Calculated properties

Crystal & Space group & Theory & Computed smallest direct band-gap energy E$_g$,dir [eV] \\
\hline
PbNiPdF$_6$ & P2$_1$ & r2SCAN+U & 2.02 \\